DFT results

optB88-vdW//r2SCAN+rVV10 gives the reaction Si-H* + GeCl4 → Si-GeCl3* + HCl on Si(110), with one H on each top Si atom (1.25 nm² cell) (remark: not checked against measurements) an E(adsorbed products) − E(separated reactants) of -0.41 eV, a ΔE_rxn (separated reactants → separated products) of -0.11 eV and a gaseous product desorption energy of 0.30 eV.

transition-state theory on rev-vdW-DF2//r2SCAN+rVV10 predicts that the reaction Hf(MeCp)2Me2 → C14H19Hf* + H* (by C-H scission; Hf(MeCp)2Me2 = dimethylbis(methylcyclopentadienyl)hafnium) at a full inhibitor layer of butanethiol (bound by BuSH → C4H9S* + ½ H2; 5.7 per nm²), less one molecule per cell, on bare Ru(0001) (1.57 nm² cell, gas at 10 Pa) (remark: not checked against measurements; assumes that the H is carried off; with estimated vibrations) has a lg(r_net / s⁻¹) per site, competing pathways excluded, T = 150 °C of -18.8, a lg(r_net / s⁻¹) per site, competing pathways excluded, T = 250 °C of -15.9 and a lg(r_net / s⁻¹) per site, competing pathways excluded, T = 350 °C of -13.8.

transition-state theory on HSE06-D3(BJ)//r2SCAN+rVV10 predicts that the reaction Mo(MeCp)(CO)2(NO) → Mo(CO)2(NO)* + MeCp* (Mo(MeCp)(CO)2(NO) = dicarbonyl(methylcyclopentadienyl)(nitrosyl)molybdenum) on a-MoO₃ with 4.1 OH/nm² (Mo native oxide model) (10 Pa gas pressure, 1.46 nm² cell) (remark: r2SCAN+rVV10 missed its lab check on sticking probabilities; a lower path may exist; a structure isn't fully relaxed; one patch of a glass that a learned potential made; the saddle may be that of another motion; with estimated vibrations) has a log k (base 10, k in s⁻¹) for the surface reaction from the adsorbed state at 250 °C of -10.7.

transition-state theory on optB88-vdW//r2SCAN+rVV10 predicts that tetrakis(dimethylamido)hafnium adsorbed on a full inhibitor layer of butyl(dimethylamino)dimethylsilane (bound by SiMe2(nBu)(NMe2) + H* → SiC6H15* + C2H7N; 2.5 per nm²) on a-HfO₂ with an OH site density of 6.7 sites/nm² (10 Pa gas pressure, 1.19 nm² cell) (remark: not checked against measurements; one patch of a glass that a learned potential made; with estimated vibrations) has a log10 θeq of the intact molecule at 250 °C, neglecting reactions of -5.7.

transition-state theory on optB88-vdW//r2SCAN+rVV10 gives (cyclopentadienyl)tris(dimethylamido)hafnium adsorbed on a full inhibitor layer of (dimethylamino)dimethyl(octyl)silane (bound by SiMe2(nOct)(NMe2) → SiC12H28N* + ½ H2; 1.3 per nm²) on bare Cu(111) (1.48 nm² cell, gas at 10 Pa) (remark: not checked against measurements; with estimated vibrations) a log10 θeq of the intact molecule at 250 °C, neglecting reactions of -6.5.

transition-state theory on HSE06-D3(BJ)//r2SCAN+rVV10 gives the reaction O-H* + Mo(NtBu)2(NMe2)2 → O-Mo(NtBu)2(NMe2)* + HNMe2 (Mo(NtBu)2(NMe2)2 = bis(tert-butylimido)bis(dimethylamido)molybdenum) on wurtzite CoO(0001) with 5.7 bridging OH per nm² (a model of native cobalt oxide) (10 Pa gas pressure, 1.40 nm² cell) (remark: not checked against measurements) an activation energy from the local Arrhenius slope for gaseous product desorption at 250 °C of 0.67 eV and a log10 k_des (k_des in s⁻¹) for the gaseous product at 250 °C of 12.0.

r2SCAN+rVV10 gives H2 adsorbed on a full inhibitor layer of hexafluoroacetylacetone (enol) (bound by Hhfac → C5HO2F6* + ½ H2; 2.8 per nm²) on pristine (100) surface of TiN (surface cell area 1.78 nm²) a shortest distance from the molecule's H to the surface's Ti of 2.10 Å and a sum of the Bader net atomic charges over the adsorbed molecule of 0.02 e.

rev-vdW-DF2//r2SCAN+rVV10 predicts that the reaction [C4H9S]* + MoF6 → F* + [C4H9S]MoF5* at a full inhibitor layer of butanethiol (bound by BuSH → C4H9S* + ½ H2; 6.1 per nm²) on clean W(110) (surface cell area 1.48 nm²) (remark: not checked against measurements) has an E(adsorbed products) − E(separated reactants) of -0.02 eV and a ΔE_rxn (separated reactants → separated products) of 1.73 eV.

transition-state theory on r2SCAN+rVV10 predicts that the reaction Si(OH)(OtBu)3 → Si(OtBu)3* + OH* (Si(OH)(OtBu)3 = tris(tert-butoxy)(hydroxy)silane) at a full inhibitor layer of (dimethylamino)trimethylsilane (bound by SiMe3(NMe2) → SiC5H14N* + ½ H2; 2.0 per nm²) on clean Mo(110) (10 Pa gas pressure, 1.54 nm² cell) (remark: not checked against measurements; a product has no bond to the surface, and might desorb; from a constrained structure, not a true saddle; other bonds change too; the inhibitors move aside, over an unknown barrier; with estimated vibrations) has a log10 of the backward rate constant (s⁻¹) at 250 °C of -10.6.

optB88-vdW//r2SCAN+rVV10 gives the reaction O-[C3H9Si]* + Ni(dmap)2 → O-Ni(dmap)* + [C3H9Si]dmap (Ni(dmap)2 = bis(1-dimethylamino-2-propoxo)nickel) at a full inhibitor layer of (dimethylamino)trimethylsilane (bound by SiMe3(NMe2) + H* → SiC3H9* + C2H7N; 0.7 per nm²) on methylated amorphous SiO2 (a model of SiOCH), with 2.8 Si-CH3 and 1.4 OH per nm² (1.45 nm² cell) (remark: not checked against measurements; one patch of a glass that a learned potential made; the slab may have a lower form) an E(adsorbed products) − E(separated reactants) of -0.12 eV.

transition-state theory on optB88-vdW//r2SCAN+rVV10 (no better than guessing on published processes) gives the initial uptake of bis(acetylacetonato)dicarbonylruthenium with no inhibitor on bare Ru(0001) vs. a-Al₂O₃ (7.2 OH/nm²) (precursor supplied at 10 Pa) (remark: r2SCAN+rVV10 missed its lab check on sticking probabilities; first steps on ideal surfaces, not a film's selectivity; one patch of a glass that a learned potential made; the slab has a lower form; this approach missed its lab check on selectivity; uptake on Ru(0001) may be too high) a log10 of the ratio of the uptake rate on Ru(0001) to that on Al₂O₃ at 250 °C of 9.5 and a log10 of the ratio of the uptake rate on Ru(0001) to that on Al₂O₃ at 350 °C of 8.6.

transition-state theory on rev-vdW-DF2//r2SCAN+rVV10 gives the reaction Mo(CO)6 → Mo(CO)5* + CO at a full inhibitor layer of octylphosphonic acid (bound by OctPO3H2 → OctPO3H2*; 4.5 per nm²) on amorphous Al2O3 with 7.2 OH per nm² (1.11 nm² cell, gas at 10 Pa) (remark: not checked against measurements; a structure isn't fully relaxed; from a constrained structure, not a true saddle; one patch of a glass that a learned potential made; the reference layer relaxed to a lower form; the slab has a lower form; with estimated vibrations) a log k (base 10, k in s⁻¹) for the surface reaction from the adsorbed state at 250 °C of -55.3.

optB88-vdW//r2SCAN+rVV10 gives the reaction Ru(CO)3(chd·H)* + H2 → RuH(CO)3(chd·H)* + H* (with that H on an atom that held the fragment) on amorphous TiO2 with 4.1 OH per nm², carrying the product of O-H* + Ru(chd)(CO)3 → O-Ru(CO)3(chd·H)* (surface cell area 1.46 nm²) (remark: not checked against measurements; one patch of a glass that a learned potential made) an E(adsorbed products) − E(separated reactants) of 0.24 eV.

transition-state theory on rev-vdW-DF2//r2SCAN+rVV10 predicts that the reaction Ru(EtCp)2 → Ru(EtCp)* + EtCp* (opening one of the surface's Si-N bonds; Ru(EtCp)2 = bis(ethylcyclopentadienyl)ruthenium) on amorphous Si₃N₄ with 4.3 × 10¹⁴ F/cm² and 4.3 × 10¹⁴ NH/cm² (10 Pa gas pressure, 1.16 nm² cell) (remark: this method missed its lab check on sticking probabilities; crowded by its periodic images; its edge-sharing tetrahedra may be unusually reactive; one patch of a glass that a learned potential made; the slab has a lower form; with estimated vibrations) has a log k (base 10, k in s⁻¹) for the surface reaction from the adsorbed state at 250 °C of -14.1.

r2SCAN+rVV10 gives the reaction Mo(CO)6 → Mo(CO)5* + CO* on bare NiSi(010) slab cut from the Pnma cell with b as its shortest edge (surface cell area 1.13 nm²) (remark: this method missed its lab check on barriers; a lower path may exist; the slab has a lower form) an activation barrier relative to the adsorbed state of 1.18 eV and a TS energy relative to separated reactants of -0.30 eV.

transition-state theory on optB88-vdW//r2SCAN+rVV10 predicts that the reaction MoOF3* + H2 → MoHOF2* + HF on copper native-oxide model Cu₂O(100) (5.6 bridging OH nm⁻²) with the O-MoOF₃* formed by O-H* + MoOF₄ → O-MoOF₃* + HF (10 Pa gas pressure, 1.43 nm² cell) (remark: not checked against measurements; the precursor's own reaction is doubtful) has a lg(r_net / s⁻¹) per site, competing pathways excluded, T = 150 °C of -11.9, a lg(r_net / s⁻¹) per site, competing pathways excluded, T = 250 °C of -8.7, a lg(r_net / s⁻¹) per site, competing pathways excluded, T = 350 °C of -6.7 and a lg(r_net / s⁻¹) per site, competing pathways excluded, T = 450 °C of -5.3.

transition-state theory on r2SCAN+rVV10 predicts that the reaction O-H* + RuCp2 → O-Ru(C5H5)* + CpH (RuCp2 = bis(cyclopentadienyl)ruthenium) on hydroxylated (0001) surface of wurtzite ZnO with 5.6 bridging OH groups per nm² (10 Pa gas pressure, 1.08 nm² cell) (remark: this method missed its lab check on sticking probabilities; the polar slab has an unscreened field) has an Arrhenius activation energy of the reaction from the adsorbed state at 250 °C of 1.67 eV, a log10 of the pre-exponential factor for the reaction from the adsorbed state in s⁻¹ at 250 °C of 11.5, a log k (base 10, k in s⁻¹) for the surface reaction from the adsorbed state at 250 °C of -4.5, a log10 of the backward rate constant (s⁻¹) at 250 °C of 9.3 and a log10 γ (γ = reaction probability per collision) at 250 °C of -14.0.

transition-state theory on optB88-vdW//r2SCAN+rVV10 predicts that bis(cyclopentadienyl)ruthenium adsorbed on Si₀.₅Ge₀.₅(100)-2×1 surface with one hydrogen atom bonded to each end of every dimer (10 Pa gas pressure, 1.22 nm² cell) (remark: not checked against measurements; one random arrangement of the alloy) has a log10 θeq of the intact molecule at 250 °C, neglecting reactions of -6.4.

transition-state theory on optB88-vdW//r2SCAN+rVV10 gives H2 adsorbed on a full inhibitor layer of ethanol (bound by EtOH + OH* → C2H5O* + H2O; 4.5 per nm²) on hydroxylated m-ZrO₂(1̄11) with 4.5 × 10¹⁴ bridging OH/cm² (surface cell area 1.33 nm²) (remark: r2SCAN+rVV10 missed its lab check on layers' densities and losses) a decadic logarithm of the molecular desorption rate constant in s⁻¹ at 450 °C of 13.2.

transition-state theory on HSE06-D3(BJ)//r2SCAN+rVV10 gives the reaction O-H* + HfCl4 → O-HfCl3* + HCl on hexagonal La₂O₃(0001) surface with a hydroxyl density of 10.0 OH/nm² (10 Pa gas pressure, 1.20 nm² cell) (remark: r2SCAN+rVV10 missed its lab check on sticking probabilities; a higher saddle may lie on the way; other bonds change too; the saddle may be that of another motion; the slab has a lower form; the surface has many forms, and lower ones may exist) a log10 of the backward rate constant (s⁻¹) at 250 °C of 11.1.

transition-state theory on rev-vdW-DF2//r2SCAN+rVV10 gives tetrakis(dimethylamido)hafnium adsorbed on GaN(0001) surface terminated by OH on three quarters of the top Ga and by H₂O on the remaining quarter (10 Pa gas pressure, 1.05 nm² cell) (remark: not checked against measurements; a lower, reacted state exists; the polar slab has an unscreened field; the slab has a lower form) a log10 θeq of the intact molecule at 250 °C, neglecting reactions of -11.9.

transition-state theory on r2SCAN+rVV10 (no better than guessing on published processes) gives the initial uptake of bis(acetylacetonato)dicarbonylruthenium with no inhibitor on clean Cu(111) vs. methylated amorphous SiO₂ as a proxy for SiOCH, with Si-CH₃ and OH densities of 2.8 and 1.4 nm⁻² (precursor supplied at 10 Pa) (remark: this method missed its lab check on sticking probabilities; first steps on ideal surfaces, not a film's selectivity; one patch of a glass that a learned potential made; the slab may have a lower form; this approach missed its lab check on selectivity; uptake on Cu(111) may be too high) a log10 of the ratio of the uptake rate on Cu(111) to that on SiOCH at 250 °C of 10.6 and a log10 of the ratio of the uptake rate on Cu(111) to that on SiOCH at 350 °C of 9.0.

HSE06-D3(BJ)//r2SCAN+rVV10 predicts that the reaction O-H* + MoOCl4 → O-MoOCl3* + HCl on a-InGaZnO₄ with an OH site density of 6.9 sites/nm² (surface cell area 1.16 nm²) (remark: r2SCAN+rVV10 missed its lab check on barriers; a higher saddle may lie on the way; an unconfirmed saddle; includes a rearrangement of the surface; one patch of a glass that a learned potential made; the adsorbed molecule has a nearly broken bond; the slab has a lower form) has an activation barrier relative to the adsorbed state of 1.84 eV.

transition-state theory on r2SCAN+rVV10 gives the reaction [C2H6N]* + HfCl4 → Cl* + [C2H6N]HfCl3 at a full inhibitor layer of bis(dimethylamino)dimethylsilane (bound by SiMe2(NMe2)2 → SiC4H12N* + C2H6N*; 1.3 per nm²) on bare cubic-phase TaN(100) with a distortion (10 Pa gas pressure, 1.54 nm² cell) (remark: not checked against measurements; from a constrained structure, not a true saddle; its electronic state is in doubt; the ideal slab's distortion is peculiar to this cell; the true top may be higher; with estimated vibrations) an Arrhenius activation energy of the reaction from the adsorbed state at 250 °C of 1.49 eV, a log10 of the pre-exponential factor for the reaction from the adsorbed state in s⁻¹ at 250 °C of 13.1, a log k (base 10, k in s⁻¹) for the surface reaction from the adsorbed state at 250 °C of -1.2 and a log10 γ (γ = reaction probability per collision) at 250 °C of -2.8.